Simulation summary

At the r²SCAN level, a (100)-oriented surface of LiBeP [P4/nmm] (9.0 Å slab) shows an IP of 4.61 eV.
According to HSE06@PBE, a (111)-oriented surface of vacancy-ordered double perovskite Cs₂SnI₆ (13.9 Å slab) has a conduction band minimum below the vacuum level of 5.15 eV.
According to r²SCAN, a 2D sheet of HfZrSnSe₂S₄ (remark: doubtful: it includes the strain energy of another functional's geometry) has a mixing energy relative to isostructural HfZrSnSe₆ and HfZrSnS₆ sheets of -0.361 meV per atom.
According to GGA-PBE, Pb₄Al₂TaNbO₁₂ [I4/mmm] has a unit-cell parameter a of 5.636 Å and a c lattice constant of 15.80 Å.
At the GGA-PBE level, a (010)-oriented surface of chalcostibite CuSbS₂ (3.8 Å slab) shows an E_surf of 0.12 J m⁻².
According to MACE-MPA-0 (machine-learned potential), a (100)-oriented surface of MgHg₄S₅ [I-4m2] (6.2 Å slab) has an E_surf of 0.26 J m⁻².
At the GGA-PBE level, a (010)-oriented surface of Fe₃Co [Cmmm] (8.1 Å slab) shows an E_vac − E_F of 4.83 eV.
According to r²SCAN, a (010)-oriented surface of YScInN₃ [Imm2] (7.0 Å slab) has a theoretical bandgap of 1.60 eV.
At the rev-vdW-DF2 level, neutral C at an interstitial site (Cᵢ) in TaGe₂ [P3₂12] (27-atom supercell) shows a DOS near E_F (about ±0.4 eV) of 0.321 states/eV per atom.
According to HSE03, a (11-20)-oriented surface of SnPbSSe [P3m1] (8.1 Å slab) (remark: doubtful: the cells may differ in a second way, such as a distortion that only some of them made, so their differences needn't come from the stated change) has an IP of 4.69 eV.
According to PBE+D3(BJ), AuPb₄ [Ccce] has a DOS near E_F (about ±0.4 eV) of 0.465 states/eV per atom.
According to DFT-LDA, Se-site P (P_Se) in a sheet of HfSe₂ (12.5% P-doped) has an E_vac − E_F of 5.79 eV.
According to GGA-PBEsol, Rh₃Co₂Ru₇ [P-62m] has a formation enthalpy of 0.06 eV per atom.
According to GGA-PBEsol, the (11-20) surface of Si2CGe [P3m1] (3.5 Å film) has an E_surf of 0.80 J m⁻².
According to MACE-MPA-0 (machine-learned potential), HfTaNbN₃ [Cm] has a formation enthalpy of -1.32 eV per atom.
According to GGA-PBEsol, a (11-20)-oriented surface of Zn₄S₃Te [P3m1] (9.8 Å slab) has a conduction band minimum below the vacuum level of 3.60 eV.
According to r2SCAN+rVV10, Cr substituting for Cu in CdCuF4 [I4/mcm] (1 in 4) (remark: doubtful: it includes the strain energy of another functional's geometry) has an energy of substitution of -2.63 eV.
At the GGA-PBEsol level, a (0001)-oriented surface of hexagonal Ti₃Sn (7.0 Å slab) shows a mean nearest-neighbour distance of 2.834 Å, a geometric slab thickness excluding atomic radii of 5.184 Å and a shortest nearest-neighbor distance of 2.814 Å.
According to GGA-PBE, a (11-20)-oriented surface of Sn₂GeSi [R3m] (hydrogen-terminated film, 6.5 Å thick) has an IP of 4.70 eV.
According to HSEsol, a (100)-oriented surface of rutile TiO₂ [P4₂/mnm] (13.8 Å slab) has a theoretical lowest direct bandgap of 3.696 eV. When bulk TiO2 (rutile, P42/mnm) is measured, the smallest direct gap is 3.2 eV.
At the WC level, cubic antiperovskite Na₃OCl shows a theoretical widest band gap in the vicinity of the Fermi level of 2.187 eV and a theoretical ε(lowest unoccupied) − ε(highest occupied) of 2.187 eV.
At the GGA-PBE level, a neutral Al-on-P antisite (next to 4 In) in In2Ga2AlP5 [Cm] (30-atom cell, from the pure elements) (remark: doubtful) shows an E_form of 2.52 eV.
According to PW91, HfScGaAl [Imma] (remark: doubtful: it includes the strain energy of another functional's geometry) has a ΔH_mix relative to Sc₂GaAl (Cmmm) and Hf₂GaAl (Cmmm) of 32.77 meV per atom.
At the GGA-PBEsol level, HfZr₂Si₃N₈ [P1] shows an average volume per atom of 11.6 Å^3/atom.